Simulation summary

crystal; symmetry; case; functional; remark; net spin moment [Bohr magnetons per atom]
Al2NiPt; P4/mmm, tetragonal; using the RuPtAl2 cell parameters; r²SCAN; -; 0.00
Co2FeZn; Fm-3m, cubic; -; GGA-PBEsol; -; 1.19
NiPt5Fe2; I4/mmm; -2.4% biaxial strain in the (001) plane; r2SCAN+rVV10; -; 1.20
FeHf4; I4/m, tetragonal; pressure: 6 GPa; LDA; -; 0.00
Cu2CdVS2Se2; Fmm2; -; MS-PBEl; -; 0.12
Gd2O7Si2; C2/m, monoclinic; ε_biax = -0.75% in the (100) plane; r²SCAN; -; 1.27
Cs2F5MoO; I4mm, tetragonal; -; r2SCAN+D3(BJ)-ATM; -; 0.11
CoNiO2Te2; P4mm, tetragonal; (001)-plane biaxial strain: +2.4%, cell clamped out of plane; PBEsol+SOC; -; 0.13
CrAu4; C2/m; -; HSEsol; -; 0.00
CoF6In; R-3, rhombohedral; -; HSE06; -; 0.50
MnSiO3; Pmma; -; LDA; not the ground state; 1.00
HfSe4V2; Imma, orthorhombic; -; r²SCAN; -; 0.00